{"formula": "tetragonal MgCd₄S₃Te₂", "sg": "I-4m2, #119", "xc": "GGA-PBEsol", "lowest optical phonon at the zone centre (negative if imaginary) [cm⁻¹]": 30.51}
{"formula": "orthorhombic Pb₂CdS₃", "sg": "Imm2, #44", "xc": "PET-MAD-S 1.6 (machine-learned potential)", "lowest optical phonon at the zone centre (negative if imaginary) [cm⁻¹]": 37.56}
{"formula": "cubic Sc₆In₂O", "sg": "Fm-3m, #225", "xc": "GGA-PBEsol", "lowest optical phonon at the zone centre (negative if imaginary) [cm⁻¹]": 104.6}
{"formula": "orthorhombic Ti₃Ru", "sg": "Immm, #71", "xc": "DFT-LDA", "lowest optical phonon at the zone centre (negative if imaginary) [cm⁻¹]": 175.8}